We ran GGA-PBEsol on Ta2Ni2GeSi (Pmc2_1, no. 26) and found that its cell volume per atom is 13 Å³ per atom.

When CdGa2HfO6 (P-3m1, no. 164) is calculated with HSE06, the cell volume per atom is 12 Å³ per atom.

We ran PET-OMat-S (machine-learned potential) on Sn3SiGe4C8 (Fmm2, no. 42) and found that its cell volume per atom is 13 Å³ per atom.

When TiPt3CuAg (Pm) is calculated with r2SCAN+SOC, the cell volume per atom is 15 Å³ per atom.